DFT results

At the DFT-PBEsol level, CdHg2ZnTe3S in Cm shows a bulk modulus of 47 GPa.
According to MACE-MPA-0 (machine-learned potential), Gd3ScS in Pm-3m has a bulk modulus of 44 GPa.
According to DFT-PBEsol, CGeSi4 in P3m1, no. 156 has a bulk modulus of 98 GPa.
At the DFT (LDA) level, the Mg-Zr-Ru compound MgZrRu4 in F-43m, no. 216 shows a bulk modulus of 229 GPa.
At the DFT-PBEsol level, Cu2GaBSe4 in I-4 shows a bulk modulus of 84 GPa.
According to PET-OMat-S (machine-learned potential), Li2MgCl4 (lithium magnesium chloride) in Cmmm, no. 65 has a bulk modulus of 24 GPa.
According to rVV10, AlZn3GaSe6 (aluminum zinc gallium selenide) in R3m, no. 160 has a bulk modulus of 50 GPa.
According to DFT-PBEsol, Cd2Fe3Si (cadmium iron silicide) in R-3m, no. 166 has a bulk modulus of 145 GPa.